At the vdW-DF2 level, GeSb4Se7 (P-3m1, #164) (remark: doubtful: it includes the strain energy of another functional's geometry) shows a formation energy of -0.16 eV/atom.

At the GGA-PBEsol level, the Pd-Ag-Zn-Cd compound Pd4Ag2ZnCd (P4/mmm, #123) shows a formation energy of -0.27 eV/atom.

According to GGA-PBEsol, Mn4Co8Ge3Si (R-3m) has a formation energy of -0.32 eV/atom.

At the SCAN+rVV10 level, InGa2S4 (Pm) (remark: doubtful: it includes the strain energy of another functional's geometry) shows a formation energy of -0.66 eV/atom.

According to rVV10, GaTlSeTe (R3m, #160) has a formation energy of -0.21 eV/atom.

According to HSE, Fe7W6 μ phase (remark: doubtful: it includes the strain energy of another functional's geometry) has a formation energy of 0.36 eV/atom.

At the PET-OMat-S (machine-learned potential) level, the titanium cobalt iridium germanide Ti2CoIrGe2 (Pmc21, #26) shows a formation energy of -0.67 eV/atom.

At the HSE level, Sr2ZrPt3Sb4 (P-4m2) shows a formation energy of -0.93 eV/atom.

According to r²SCAN, the hafnium tin selenide HfSn4Se10 (P-3m1, #164) (remark: doubtful: it includes the strain energy of another functional's geometry) has a formation energy of -0.66 eV/atom.

At the HSE level, Rb3CsP2F10 (Pmm2, #25) shows a formation energy of -2.58 eV/atom.

At the MACE-MPA-0+D3(BJ) (machine-learned potential) level, the hafnium zirconium sulfide HfZr3S8 (P-4m2, #115) shows a formation energy of -1.46 eV/atom.

At the AM05 level, CoRu5Sn6 (C2/m) (remark: doubtful: it includes the strain energy of another functional's geometry) shows a formation energy of -0.01 eV/atom.

At the GGA-PBEsol level, V4Zr4SiGe3 (Pm, #6) shows a formation energy of -0.72 eV/atom.

According to r²SCAN+rVV10, TiSnPtS6 (P3m1) has a formation energy of -0.87 eV/atom.

According to HSE, ZnCs2GeSe4 (P4/nbm, #125) has a formation energy of -0.90 eV/atom.

According to GGA-PBEsol, the nickel gallium arsenide Ni5GaAs (P4/mmm, #123) has a formation energy of -0.30 eV/atom.

According to GGA-PBEsol, Sn4C2TeSe (P-6m2, #187) has a formation energy of 0.56 eV/atom.

According to r²SCAN-L, the Nb-Pt compound NbPt (Pmma, #51) has a formation energy of -0.61 eV/atom.

According to PET-OMat-S (machine-learned potential), antifluorite PbMg2 has a formation energy of -0.04 eV/atom. In experiments on PbMg2 (Fm-3m), the formation enthalpy is -53 kJ/mol.

According to PET-OMat-S (machine-learned potential), the Ti-Ru compound Ti3Ru5 (P4/mmm, #123) has a formation energy of -0.35 eV/atom.

At the LAK level, the Ta-V-Cr-Mo compound TaV2Cr4Mo (Pmmm, #47) (remark: doubtful: it includes the strain energy of another functional's geometry) shows a formation energy of 0.34 eV/atom.

According to GGA-PBEsol, the Eu-Pd-Ag compound Eu2Pd2Ag (C2/c, #15) has a formation energy of -0.60 eV/atom.

At the revTPSS level, the Cr-W compound Cr5W2 (I4/mmm, #139) (remark: doubtful: it includes the strain energy of another functional's geometry) shows a formation energy of 0.12 eV/atom.

At the r²SCAN level, BaSrCd2 (R3m) shows a formation energy of -0.27 eV/atom.